Computed values

| Formula | Space group | Case | Functional | Remark | Result |
|---|---|---|---|---|---|
| WRh$_3$ | P6$_3$/mmc, #194 | Sn$_{\mathrm{W}}$, 1 out of 6 | r2SCAN+SOC | - | density of states within about 0.4 eV of the Fermi level 0.686 states/eV per atom |
| Ni7GaAs2 | I4/mmm | Al substituting for As, 1 in 10 | HSEsol | - | density of states within about 0.4 eV of the Fermi level 0.272 states/eV per atom |
| PdSn$_2$ | Fm-3m, #225 | V$_{\mathrm{Pd}}^{×}$, 24-atom supercell | r2SCAN+D3(BJ) | doubtful | density of states within about 0.4 eV of the Fermi level 0.345 states/eV per atom |
| Mg5Sc4 | I4/mmm | In substituting for Mg (next to 8 Mg and 4 Sc), 20% In | HSE06 hybrid DFT | - | density of states within about 0.4 eV of the Fermi level 0.622 states/eV per atom |
| MgAg$_2$Zn | P4/mmm, #123 | - | WC | - | density of states within about 0.4 eV of the Fermi level 0.247 states/eV per atom |
| HfCr$_2$Al$_5$ | C2/m, #12 | Y$_{\mathrm{Hf}}$, 1 out of 4 | DFT (PBEsol) | doubtful | density of states within about 0.4 eV of the Fermi level 0.600 states/eV per atom; spin polarisation near the Fermi level 1.44 %; net spin moment of the cell 0.171 μB; largest spin moment on one atom 2.054 μB |
| Sc$_2$MoSi$_2$ | P4/mbm, #127 | - | OFR2 | - | density of states within about 0.4 eV of the Fermi level 0.607 states/eV per atom |
| Ba$_6$NiCu | P-31c, #163 | Au$_{\mathrm{Ni}}$, 1 out of 4 | DFT (PBEsol) | - | density of states within about 0.4 eV of the Fermi level 0.977 states/eV per atom |
| Si7C | Pm | - | GFN1-xTB (tight binding) | - | density of states within about 0.4 eV of the Fermi level 0.117 states/eV per atom |
| TaNb2Ge6 | C222 | - | OFR2 | - | density of states within about 0.4 eV of the Fermi level 0.332 states/eV per atom |
| Ta$_4$NbMo$_3$ | Pmmm, #47 | Nb$_{\mathrm{Ta}}^{×}$ (next to 6 Mo, 2 Nb and 6 Ta), 32-atom supercell | r2SCAN meta-GGA | - | density of states within about 0.4 eV of the Fermi level 0.917 states/eV per atom |
| Ag$_4$Cu$_3$ | R-3m, #166 | - | DFT-LDA | - | density of states within about 0.4 eV of the Fermi level 0.279 states/eV per atom |
| IrPd$_3$Al$_4$ | R3, #146 | - | r2SCAN meta-GGA | - | density of states within about 0.4 eV of the Fermi level 0.368 states/eV per atom |
| PtPd$_5$As | P4/mmm, #123 | Si$_{\mathrm{As}}$, 1 out of 4 | r2SCAN meta-GGA | - | density of states within about 0.4 eV of the Fermi level 0.723 states/eV per atom |
| Sr4SbP2 | I-42d | neutral Xe interstitial, 28-atom cell | HSE06 hybrid DFT | doubtful: the cells may differ in a second way, such as a distortion that only some of them made, so their differences needn't come from the stated change | density of states within about 0.4 eV of the Fermi level 0.002 states/eV per atom |
| TaSn$_2$S$_4$Se$_2$ | C2/m, #12 | Ta$_{\mathrm{Sn}}^{×}$, 27-atom supercell | vdW-DF | - | density of states within about 0.4 eV of the Fermi level 0.314 states/eV per atom |
| Cr$_4$AgZnTe$_2$Se$_6$ | R3m, #160 | - | DFT (PBEsol) | - | density of states within about 0.4 eV of the Fermi level 0.303 states/eV per atom; spin polarisation near the Fermi level 64.72 %; largest spin moment on one atom 2.930 μB; energy of mixing from Cr4AgZnTe8 and Cr4AgZnSe8 in the F-43m structure 15.34 meV/atom |
| Au$_7$ZnIn$_2$Sb$_2$ | Fmmm, #69 | - | vdW-DF2 | - | density of states within about 0.4 eV of the Fermi level 0.369 states/eV per atom |
| NbS | P3m1, #156 | - | WC | - | density of states within about 0.4 eV of the Fermi level 0.577 states/eV per atom |
| Ti$_2$Zn$_3$Al$_3$ | Pmmm, #47 | - | AM05 | doubtful: the average over energy may be far from the value at the Fermi level itself, and can even change the other way | density of states within about 0.4 eV of the Fermi level 0.360 states/eV per atom |
| MgYIn | P31m, #157 | - | DFT (PBEsol) | - | density of states within about 0.4 eV of the Fermi level 0.354 states/eV per atom |
| TiNi$_2$Te$_3$ | P2$_1$/m, #11 | - | r2SCAN+rVV10 | - | density of states within about 0.4 eV of the Fermi level 0.764 states/eV per atom |
| Fe$_5$SbAs$_3$ | Imm2, #44 | - | r2SCAN meta-GGA | - | density of states within about 0.4 eV of the Fermi level 0.644 states/eV per atom; spin polarisation near the Fermi level -38.17 %; largest spin moment on one atom 2.841 μB; energy of mixing from Fe5Sb4 and Fe5As4 in the Imm2 structure 20.51 meV/atom |
| W$_2$FeB$_2$ | P4/mbm, #127 | C$_{\mathrm{B}}$, 1 out of 12 | vdW-DF-cx | - | density of states within about 0.4 eV of the Fermi level 0.537 states/eV per atom; spin polarisation near the Fermi level -29.53 %; net spin moment of the cell 9.595 μB; largest spin moment on one atom 1.574 μB |
| NbCrPt6 | P4/mmm | - | r2SCAN meta-GGA | - | density of states within about 0.4 eV of the Fermi level 0.687 states/eV per atom; spin polarisation near the Fermi level 45.35 %; largest spin moment on one atom 3.565 μB |
| CrMnFeGa | F-43m, #216 | - | MS-PBEl | - | density of states within about 0.4 eV of the Fermi level 0.575 states/eV per atom |
| Au$_7$Ag$_2$In$_2$ | C2/m, #12 | - | HISS | - | density of states within about 0.4 eV of the Fermi level 0.235 states/eV per atom |
| Ba$_3$ScTi$_2$O$_9$ | P-3m1, #164 | - | vdW-DF2 | doubtful: a missing or small moment may come from starting with too little spin, or none | density of states within about 0.4 eV of the Fermi level 0.553 states/eV per atom; largest spin moment on one atom 0.000 μB |
| In$_8$N$_3$As$_5$ | I-4m2, #119 | - | HSE06 hybrid DFT | - | density of states within about 0.4 eV of the Fermi level 0.136 states/eV per atom |
| CoNi$_2$Cu | P4/mmm, #123 | V$_{\mathrm{Co}}^{×}$, 32-atom supercell | SOGGA | - | density of states within about 0.4 eV of the Fermi level 1.082 states/eV per atom; spin polarisation near the Fermi level -56.66 %; net spin moment of the cell 20.51 μB; largest spin moment on one atom 1.750 μB |
| Ti$_6$C$_5$O | C2/m, #12 | - | DFT-LDA | - | density of states within about 0.4 eV of the Fermi level 0.282 states/eV per atom |
| luberoite (Pt$_5$Se$_4$) | - | - | GFN1-xTB (tight binding) | - | density of states within about 0.4 eV of the Fermi level 0.381 states/eV per atom |